Simulation summary

O4 Pt1 Si1 (space group I41md); PBEsol; E_form -1.62 eV atom⁻¹
Ta2RuCu (space group Cmmm); GAM; E_form 0.00 eV atom⁻¹
Se3 Ti1 (space group P21/m); LDA; E_form -0.88 eV atom⁻¹
Al1 C2 Ru1 Zr4 (space group P-6m2); HSE06; E_form -0.69 eV atom⁻¹
Cu1 In1 O3 Sr2 Te1 (space group P4/nmm); r2SCAN; E_form -1.96 eV atom⁻¹
Al1 Ga2 P1 Sb2 (space group P3m1); vdW-DF3-opt2 (remark: doubtful: it includes the strain energy of another functional's geometry); E_form -0.16 eV atom⁻¹
Al4 As2 In1 Sb3 (space group I-4m2); r2SCAN; E_form -0.35 eV atom⁻¹
Hg1 N2 (space group C2/m); r2SCAN+rVV10+SOC; E_form 0.08 eV atom⁻¹